Calculated properties

With r2SCAN+rVV10, we obtain for HfOTe (space group P6̄m2, hexagonal) (on the lattice of PtOTe) (remark: doubtful: a control may not isolate what it is meant to, or may not be quite as described) a mean nearest-neighbour (NN) spacing of 2.404 Å and a mean bond length between the Hf site and its 6 nearest neighbours of 2.555 Å.